First-principles data

Task: estimate the TASK result for a (100) film of Rb2AuCuTe2 (about 8 Å thick (on the ordered crystal's own axes)).
Answer: share of 193 nm light that the free film absorbs 8.227 %